Calculated properties

* monoclinic C11H8O3 (C2/c, No. 15): r2SCAN+rVV10 shifted to the HSE06 gap RI (long-wavelength limit) 1.73, electronic dielectric constant 3.01, refractive index n (λ = 589 nm) 1.78, optical birefringence (λ → ∞) 0.128, birefringence value (Δn) at λ = 589 nm 0.170, Abbe number (νd) 21
* cubic Ba2PtHfO6 (Fm-3m, No. 225): r2SCAN shifted to the HSE06 gap RI (long-wavelength limit) 2.20, electronic dielectric constant 4.84, refractive index n (λ = 589 nm) 2.26, Abbe number (νd) 27, threshold energy for direct absorption of 1 per micrometer 3.71 eV, computed absorption onset relative to the band gap 0.26 eV
* monoclinic CsTl2InCl4 (P2/m, No. 10): r2SCAN+rVV10 shifted to the HSE06 gap RI (long-wavelength limit) 1.98, electronic dielectric constant 3.93, refractive index n (λ = 589 nm) 2.07, optical birefringence (λ → ∞) 0.004, birefringence value (Δn) at λ = 589 nm 0.005, Abbe number (νd) 14
* C17H15N5O2 (P1): r2SCAN+rVV10 shifted to the HSE06 gap RI (long-wavelength limit) 1.88, electronic dielectric constant 3.55, refractive index n (λ = 589 nm) 1.98, optical birefringence (λ → ∞) 0.439, birefringence value (Δn) at λ = 589 nm 0.535, Abbe number (νd) 10
* monoclinic Sc2W3O12 (P2/c, No. 13): r2SCAN shifted to the HSE06 gap RI (long-wavelength limit) 2.17, electronic dielectric constant 4.71, refractive index n (λ = 589 nm) 2.23, optical birefringence (λ → ∞) 0.115, birefringence value (Δn) at λ = 589 nm 0.127, Abbe number (νd) 27
* monoclinic Al2TiBr8 (C2/c, No. 15): r2SCAN+U+rVV10 shifted to the HSE06 gap RI (long-wavelength limit) 1.83, electronic dielectric constant 3.35, refractive index n (λ = 589 nm) 1.87, optical birefringence (λ → ∞) 0.036, birefringence value (Δn) at λ = 589 nm 0.042, Abbe number (νd) 32
* monoclinic MgAl2O4 (Cm, No. 8): r2SCAN shifted to the HSE06 gap RI (long-wavelength limit) 1.67, electronic dielectric constant 2.80, refractive index n (λ = 589 nm) 1.68, optical birefringence (λ → ∞) 0.001, birefringence value (Δn) at λ = 589 nm 0.001, Abbe number (νd) 77; vs expt.: MgAl2O4 (Fd-3m): electronic permittivity = 3 (square of refractive index); MgAl2O4 (cubic spinel, Fd-3m): refractive index = 1.72 (ceramic)
* CaZr2IrO8 (Cmmm): r2SCAN shifted to the HSE06 gap RI (long-wavelength limit) 2.59, electronic dielectric constant 6.73, refractive index n (λ = 589 nm) 3.78, optical birefringence (λ → ∞) 0.296, birefringence value (Δn) at λ = 589 nm 1.372, threshold energy for direct absorption of 1 per micrometer 1.87 eV
* monoclinic YTiF7 (P2_1/c, No. 14): r2SCAN shifted to the HSE06 gap RI (long-wavelength limit) 1.55, electronic dielectric constant 2.41, refractive index n (λ = 589 nm) 1.57, optical birefringence (λ → ∞) 0.015, birefringence value (Δn) at λ = 589 nm 0.016, Abbe number (νd) 53
* tetragonal Li3NpO4 (I4/mmm, No. 139): r2SCAN shifted to the HSE06 gap RI (long-wavelength limit) 1.95, electronic dielectric constant 3.79, refractive index n (λ = 589 nm) 1.98, optical birefringence (λ → ∞) 0.126, birefringence value (Δn) at λ = 589 nm 0.126, Abbe number (νd) 34
* monoclinic BiGa2CrO6 (C2/c, No. 15): r2SCAN+U shifted to the HSE06 gap RI (long-wavelength limit) 2.08, electronic dielectric constant 4.35, refractive index n (λ = 589 nm) 2.15, optical birefringence (λ → ∞) 0.111, birefringence value (Δn) at λ = 589 nm 0.117, Abbe number (νd) 23
* LiBa2GaS4 (P21/m): r2SCAN+rVV10 shifted to the HSE06 gap RI (long-wavelength limit) 2.18, electronic dielectric constant 4.74, refractive index n (λ = 589 nm) 2.26, optical birefringence (λ → ∞) 0.051, birefringence value (Δn) at λ = 589 nm 0.055, Abbe number (νd) 20
* monoclinic BaAgVS4 (P2_1/m, No. 11): r2SCAN+rVV10 shifted to the HSE06 gap RI (long-wavelength limit) 2.69, electronic dielectric constant 7.22, refractive index n (λ = 589 nm) 3.31, optical birefringence (λ → ∞) 0.101, birefringence value (Δn) at λ = 589 nm 0.221, threshold energy for direct absorption of 1 per micrometer 2.20 eV
* triclinic MgV4S8 (P-1, No. 2): r2SCAN shifted to the HSE06 gap RI (long-wavelength limit) 3.41, electronic dielectric constant 11.6, refractive index n (λ = 589 nm) 3.70, optical birefringence (λ → ∞) 0.942, birefringence value (Δn) at λ = 589 nm 1.236, threshold energy for direct absorption of 1 per micrometer 1.11 eV
* Rb4TiO4 (P-1): r2SCAN shifted to the HSE06 gap RI (long-wavelength limit) 1.70, electronic dielectric constant 2.90, refractive index n (λ = 589 nm) 1.73, optical birefringence (λ → ∞) 0.015, birefringence value (Δn) at λ = 589 nm 0.015, Abbe number (νd) 36
* tetragonal Ba4GeAs4 (P4_2/nmc, No. 137): r2SCAN+rVV10 shifted to the HSE06 gap RI (long-wavelength limit) 3.02, electronic dielectric constant 9.09, refractive index n (λ = 589 nm) 3.37, optical birefringence (λ → ∞) 0.055, birefringence value (Δn) at λ = 589 nm 0.278, threshold energy for direct absorption of 1 per micrometer 1.24 eV
* C6H2N14O4 (P21/c): r2SCAN+rVV10 shifted to the HSE06 gap RI (long-wavelength limit) 1.85, electronic dielectric constant 3.41, refractive index n (λ = 589 nm) 1.92, optical birefringence (λ → ∞) 0.338, birefringence value (Δn) at λ = 589 nm 0.376, Abbe number (νd) 13
* rhombohedral Sr8CaP6 (R-3, No. 148): r2SCAN+rVV10 shifted to the HSE06 gap RI (long-wavelength limit) 2.68, electronic dielectric constant 7.20, refractive index n (λ = 589 nm) 3.49, optical birefringence (λ → ∞) 0.076, birefringence value (Δn) at λ = 589 nm 0.538, threshold energy for direct absorption of 1 per micrometer 1.83 eV
* rhombohedral ErBe3P3 (R-3, No. 148): r2SCAN shifted to the HSE06 gap RI (long-wavelength limit) 3.24, electronic dielectric constant 10.5, refractive index n (λ = 589 nm) 3.99, optical birefringence (λ → ∞) 0.305, birefringence value (Δn) at λ = 589 nm 0.667, threshold energy for direct absorption of 1 per micrometer 1.82 eV
* Na3SmDy2S6 (C2/m): r2SCAN shifted to the HSE06 gap RI (long-wavelength limit) 2.22, electronic dielectric constant 4.93, refractive index n (λ = 589 nm) 2.33, optical birefringence (λ → ∞) 0.118, birefringence value (Δn) at λ = 589 nm 0.146, Abbe number (νd) 15
* orthorhombic Na3Al2As3 (Cmcm, No. 63): r2SCAN shifted to the HSE06 gap RI (long-wavelength limit) 2.72, electronic dielectric constant 7.40, refractive index n (λ = 589 nm) 3.12, optical birefringence (λ → ∞) 0.231, birefringence value (Δn) at λ = 589 nm 0.368, threshold energy for direct absorption of 1 per micrometer 2.26 eV
* monoclinic KSnH3 (P2_1/m, No. 11): r2SCAN shifted to the HSE06 gap RI (long-wavelength limit) 2.07, electronic dielectric constant 4.29, refractive index n (λ = 589 nm) 2.27, optical birefringence (λ → ∞) 0.145, birefringence value (Δn) at λ = 589 nm 0.278, threshold energy for direct absorption of 1 per micrometer 2.66 eV
* orthorhombic BaNd2Ti3O10 (Cmcm, No. 63): r2SCAN shifted to the HSE06 gap RI (long-wavelength limit) 2.15, electronic dielectric constant 4.60, refractive index n (λ = 589 nm) 2.21, optical birefringence (λ → ∞) 0.034, birefringence value (Δn) at λ = 589 nm 0.033, Abbe number (νd) 26
* monoclinic C2Br2F4 (P2_1/c, No. 14): r2SCAN+rVV10 shifted to the HSE06 gap RI (long-wavelength limit) 1.61, electronic dielectric constant 2.60, refractive index n (λ = 589 nm) 1.63, optical birefringence (λ → ∞) 0.209, birefringence value (Δn) at λ = 589 nm 0.226, Abbe number (νd) 48
* monoclinic Mg2CdSe3 (Cc, No. 9): r2SCAN+rVV10 shifted to the HSE06 gap RI (long-wavelength limit) 2.20, electronic dielectric constant 4.86, refractive index n (λ = 589 nm) 2.32, optical birefringence (λ → ∞) 0.005, birefringence value (Δn) at λ = 589 nm 0.007, Abbe number (νd) 12
* orthorhombic Rb2NiPt2Se4 (Fmmm, No. 69): r2SCAN+rVV10 shifted to the HSE06 gap RI (long-wavelength limit) 2.61, electronic dielectric constant 6.82, refractive index n (λ = 589 nm) 2.88, optical birefringence (λ → ∞) 0.076, birefringence value (Δn) at λ = 589 nm 0.129, threshold energy for direct absorption of 1 per micrometer 1.73 eV
* monoclinic LiAc3V2O9 (C2, No. 5): r2SCAN+U shifted to the HSE06 gap RI (long-wavelength limit) 2.22, electronic dielectric constant 4.92, refractive index n (λ = 589 nm) 2.31, optical birefringence (λ → ∞) 0.063, birefringence value (Δn) at λ = 589 nm 0.094, threshold energy for direct absorption of 1 per micrometer 2.87 eV
* PbGeS3 (P21/c): r2SCAN+rVV10 shifted to the HSE06 gap RI (long-wavelength limit) 2.61, electronic dielectric constant 6.82, refractive index n (λ = 589 nm) 2.80, optical birefringence (λ → ∞) 0.048, birefringence value (Δn) at λ = 589 nm 0.073, Abbe number (νd) 11
* triclinic Ag4B9Se9 (P-1, No. 2): r2SCAN shifted to the HSE06 gap RI (long-wavelength limit) 2.40, electronic dielectric constant 5.76, refractive index n (λ = 589 nm) 2.64, optical birefringence (λ → ∞) 0.162, birefringence value (Δn) at λ = 589 nm 0.241, threshold energy for direct absorption of 1 per micrometer 2.19 eV
* TlAsBr4 (C2/c): r2SCAN+rVV10 shifted to the HSE06 gap RI (long-wavelength limit) 2.35, electronic dielectric constant 5.54, refractive index n (λ = 589 nm) 2.56, optical birefringence (λ → ∞) 0.344, birefringence value (Δn) at λ = 589 nm 0.531, Abbe number (νd) 7.2
* monoclinic CaLaMnMoO6 (Pc, No. 7): r2SCAN+U shifted to the HSE06 gap RI (long-wavelength limit) 2.32, electronic dielectric constant 5.39, refractive index n (λ = 589 nm) 2.56, optical birefringence (λ → ∞) 0.107, birefringence value (Δn) at λ = 589 nm 0.173, threshold energy for direct absorption of 1 per micrometer 1.91 eV
* trigonal Cs3Er(PO4)2 (P-3m1, No. 164): r2SCAN shifted to the HSE06 gap RI (long-wavelength limit) 1.68, electronic dielectric constant 2.82, refractive index n (λ = 589 nm) 1.69, optical birefringence (λ → ∞) 0.026, birefringence value (Δn) at λ = 589 nm 0.028, Abbe number (νd) 64